Calculated properties

| Formula | Symmetry | Functional | Result |
|---|---|---|---|
| triclinic Y(NH3)Br3 | P-1 | r2SCAN+rVV10 | energy separation ΔE to the next valence band 0.01 eV |
| monoclinic RbCaFe2Cl8 | C2/m | r²SCAN | site-averaged Fe spin moment (incl. induced contributions) 4.49 μ_B |
| monoclinic Y4AsTe2Se | P2/m | r2SCAN+rVV10 | density of states at the Fermi energy 0.37 per eV per atom |
| C18H30Br2N6O8 | P-1 | HSE | calculated direct band gap 2.94 eV; bandgap calculated with spin–orbit coupling (SOC) 2.94 eV |
| HfTaCr | Imma | r²SCAN | CIELAB lightness L* 83; CIELAB a* -2; yellowness (b*) 5; C* value in CIELAB color space 5 |
| monoclinic Mn3F8 | Cc | r2SCAN+U+rVV10 | atomic volume 13.1 Å³ per atom |
| tetragonal KInSnCl4 | I4mm | r2SCAN+rVV10 | calculated band gap 1.75 eV |
| orthorhombic BaSn4Bi | Immm | r²SCAN | unscreened plasma energy of the conduction electrons 6.07 eV; lowest unscreened intraband plasma energy over electric-field directions 3.74 eV; energy of the lowest-lying plasmon 11.46 eV; LSPR quality factor −ε′/ε″ (λ = 633 nm) 0.73; solar absorptance of an opaque sample 28 %; T_vis of a 10 nm film 23 % |